At the DFT-PBEsol level, monoclinic AgCu$_2$Sn$_2$(100) [#12] (7.7 Å thick film) shows an avg. NN distance r$_{NN}$ of 2.702 Å, a height difference between the highest and lowest nuclei in the film of 6.494 Å and a minimum atomic pair distance r$_{min}$ of 2.649 Å.
At the DFT-PBE level, the (100) surface plane of orthorhombic TiSiO$_4$ (titanium orthosilicate) [#31] (8.5 Å thick film) shows an avg. NN distance r$_{NN}$ of 1.738 Å, a height difference between the highest and lowest nuclei in the film of 7.517 Å and a minimum atomic pair distance r$_{min}$ of 1.648 Å.
According to DFT-PBE, the (11$\bar{2}$0) surface plane of rhombohedral LiAlS$_2$ (lithium aluminum disulfide) [#160] (9.5 Å thick film) has an avg. NN distance r$_{NN}$ of 2.235 Å, a height difference between the highest and lowest nuclei in the film of 8.514 Å and a minimum atomic pair distance r$_{min}$ of 2.114 Å.
According to DFT-PBEsol, orthorhombic LaTiSi$_2$(110) [#31] (10.1 Å thick film) has an avg. NN distance r$_{NN}$ of 2.574 Å, a height difference between the highest and lowest nuclei in the film of 9.194 Å and a minimum atomic pair distance r$_{min}$ of 2.383 Å.
At the DFT-PBE level, monoclinic YSc$_2$In$_2$N$_5$(100) [#12] (9.5 Å thick film) shows an avg. NN distance r$_{NN}$ of 2.198 Å, a height difference between the highest and lowest nuclei in the film of 8.166 Å and a minimum atomic pair distance r$_{min}$ of 2.031 Å.
According to DFT (LDA), hexagonal Pd$_2$Ge(10$\bar{1}$0) (5.8 Å thick film) has an avg. NN distance r$_{NN}$ of 2.465 Å, a height difference between the highest and lowest nuclei in the film of 4.158 Å and a minimum atomic pair distance r$_{min}$ of 2.453 Å.
According to DFT-PBE, tetragonal BaMn$_2$P$_2$(101) [#139] (10.9 Å thick film) has an avg. NN distance r$_{NN}$ of 2.451 Å, a height difference between the highest and lowest nuclei in the film of 9.768 Å and a minimum atomic pair distance r$_{min}$ of 2.238 Å.
According to DFT-PBEsol, monoclinic Tl$_2$PbSnTe$_4$(100) [#12] (22.2 Å thick film) has an avg. NN distance r$_{NN}$ of 3.080 Å, a height difference between the highest and lowest nuclei in the film of 21.44 Å and a minimum atomic pair distance r$_{min}$ of 3.019 Å.